According to DFT-r2SCAN, a neutral Se vacancy (site 1 of 8) in ZrSn4S2Se8 [P3m1] (45-atom cell, from the pure elements) (remark: doubtful: it includes the strain energy of another functional's geometry) has a defect formation enthalpy ΔHf of 1.36 eV.
At the PET-OMat-S (machine-learned potential) level, a neutral Cu-on-Cr antisite in CrCu7 [Fm-3m] (32-atom cell, Cu-rich) shows a defect formation enthalpy ΔHf of -0.03 eV.
According to r²SCAN+rVV10, a neutral As antisite on the Al site (As_Al) (next to 2 As and 2 P) in ordered In0.25Al0.75P0.5As0.5 [P-4m2, #115] (32-atom supercell, referenced to the pure elements) has a defect formation enthalpy ΔHf of 2.84 eV.
At the DFT-HSE06 level, the neutral Zn vacancy (V_Zn) (next to 7 Ga and 3 Zn) in LaZn5Ga7 [C2, #5] (26-atom supercell, referenced to the pure elements) (remark: doubtful: it includes the strain energy of another functional's geometry) shows a defect formation enthalpy ΔHf of -0.27 eV.
According to DFT-PBEsol, the neutral O vacancy (V_O) (site 4 of 6) in Ca4LuB3O10 [Cm, #8] (36-atom supercell, referenced to the pure elements) has a defect formation enthalpy ΔHf of 6.32 eV.
At the DFT-r2SCAN level, the neutral Sn vacancy (V_Sn) (site 2 of 2) in CuGaSn3O8 [Cm, #8] (26-atom supercell, referenced to the pure elements) shows a defect formation enthalpy ΔHf of 6.95 eV.
According to PET-MAD-S 1.6+D3(BJ) (machine-learned potential), the neutral Ga vacancy (V_Ga) (site 6 of 6) in Ga6AlAs6Sb [R3m, #160] (42-atom supercell, referenced to the pure elements) has a defect formation enthalpy ΔHf of 2.51 eV.
According to DFT-HSE06, a neutral N interstitial in HfCo4Ag [F-43m] (24-atom cell, from the pure elements) (remark: doubtful: it includes the strain energy of another functional's geometry) has a defect formation enthalpy ΔHf of 1.16 eV.
According to DFT-HSE06, a neutral H interstitial in Au8Ag3In2 [Cmmm] (26-atom cell, from the pure elements) (remark: doubtful: it includes the strain energy of another functional's geometry) has a defect formation enthalpy ΔHf of 0.67 eV.
At the SevenNet-0 (machine-learned potential) level, a neutral P interstitial in Al3PAs2 [I-4m2] (30-atom cell, from the pure elements) shows a defect formation enthalpy ΔHf of 2.14 eV.
According to rev-vdW-DF2, a neutral Pd-on-Ta antisite in TaPd9Ga2 [P4/mmm] (48-atom cell, from the pure elements) (remark: doubtful: it includes the strain energy of another functional's geometry) has a defect formation enthalpy ΔHf of 2.61 eV.
At the rev-vdW-DF2 level, neutral Ne at an interstitial site (Ne_i) in ZrWO4 [I4_1/amd, #141] (24-atom supercell, referenced to the pure elements) (remark: doubtful: it includes the strain energy of another functional's geometry) shows a defect formation enthalpy ΔHf of 3.64 eV.
According to TM, a neutral Te self-interstitial (Te_i) in ordered GaTe0.375Se0.625 [Pm, #6] (32-atom supercell, referenced to the pure elements) (remark: doubtful: it includes the strain energy of another functional's geometry) has a defect formation enthalpy ΔHf of 1.72 eV.
At the DFT-r2SCAN level, a neutral La self-interstitial (La_i) in La3Pt4Zn4 [C2/m, #12] (33-atom supercell, referenced to the pure elements) shows a defect formation enthalpy ΔHf of 1.67 eV.
According to DFT-r2SCAN, a neutral Ni self-interstitial (Ni_i) in Zr2TiPd2Ni2As4 [P1, #1] (33-atom supercell, referenced to the pure elements) has a defect formation enthalpy ΔHf of 0.31 eV.
At the DFT-HSE06 level, neutral O at an interstitial site (O_i) in Ca2RhPt3 [R-3m, #166] (24-atom supercell, referenced to the pure elements) (remark: doubtful: it includes the strain energy of another functional's geometry) shows a defect formation enthalpy ΔHf of -0.43 eV.
According to r²SCAN+SOC, the neutral Zn vacancy (V_Zn) (site 2 of 3) in Ba4PdZn3 [Pmm2, #25] (32-atom supercell, referenced to the pure elements) (remark: doubtful: it includes the strain energy of another functional's geometry) has a defect formation enthalpy ΔHf of 0.66 eV.
According to DFT-PBEsol, the neutral Ni vacancy (V_Ni) in Ni2AlO4 [I4_1/amd, #141] (28-atom supercell, referenced to the pure elements) has a defect formation enthalpy ΔHf of 1.60 eV.
According to DFT (LDA), the neutral O vacancy (V_O) (site 1 of 4) in NaScAs2O7 [C2, #5] (33-atom supercell, referenced to the pure elements) (remark: doubtful: it includes the strain energy of another functional's geometry) has a defect formation enthalpy ΔHf of 2.96 eV.
According to DFT-PBEsol, a neutral La-on-Ca antisite in Ca2LaAlN [P4/mmm] (30-atom cell, from the pure elements) has a defect formation enthalpy ΔHf of -0.61 eV.
At the DFT-PBEsol level, a neutral In-on-Sc antisite in Sc3FeIn3Ge2 [P31m] (27-atom cell, from the pure elements) shows a defect formation enthalpy ΔHf of 2.33 eV.
At the DFT-PBEsol level, the neutral Ge vacancy (V_Ge) (6-fold site) in HfGe4SiN8 [R3m, #160] (28-atom supercell, referenced to the pure elements) shows a defect formation enthalpy ΔHf of 6.35 eV.
At the DFT-r2SCAN level, a neutral Pt vacancy in Zr2TiPtSi4 [Pm] (32-atom cell, from the pure elements) shows a defect formation enthalpy ΔHf of 1.94 eV.
At the rev-vdW-DF2 level, the neutral Te vacancy (V_Te) (6-fold site) in ordered BiSbS1.5Te1.5 [C2/m, #12] (30-atom supercell, referenced to the pure elements) shows a defect formation enthalpy ΔHf of 1.56 eV.